{"compound": "Ca3As2", "space_group": "P63/mmc", "method": "DSH", "photon energy at which the absorption coefficient reaches 10 μm⁻¹ [eV]": 3.191, "reflectance (589 nm) [%]": 19.46, "n at 589 nm": 2.579, "imaginary part of the refractive index at 589 nm": 0.000, "n at 193 nm": 1.604, "imaginary part of the refractive index at 193 nm": 1.877}
{"compound": "orthorhombic ordered Ga0.8Al0.2P0.4As0.6", "space_group": "#44", "system": "+1.2% (010) biaxial strain", "method": "DFT (r2SCAN)", "photon energy at which the absorption coefficient reaches 10 μm⁻¹ [eV]": 2.440, "reflectance (589 nm) [%]": 33.83, "n at 589 nm": 3.771, "n at 193 nm": 1.377, "imaginary part of the refractive index at 193 nm": 2.804}
{"compound": "orthorhombic Al1 N5 Sc3 Y1", "space_group": "#44", "method": "GW (G₀W₀@HSE06)", "photon energy at which the absorption coefficient reaches 10 μm⁻¹ [eV]": 2.590, "reflectance (589 nm) [%]": 25.78, "n at 589 nm": 3.052, "imaginary part of the refractive index at 589 nm": 0.177, "n at 193 nm": 2.650, "imaginary part of the refractive index at 193 nm": 1.359}
{"compound": "cubic perovskite potassium niobate", "system": "uniaxial [001] strain of +3%, laterally clamped", "method": "DD-PBE0", "photon energy at which the absorption coefficient reaches 10 μm⁻¹ [eV]": 3.436, "reflectance (589 nm) [%]": 17.33, "n at 589 nm": 2.426, "imaginary part of the refractive index at 589 nm": 0.000, "n at 193 nm": 1.085, "imaginary part of the refractive index at 193 nm": 1.643, "measured": "unstrained KNbO3 (Amm2): refractive index 2.23"}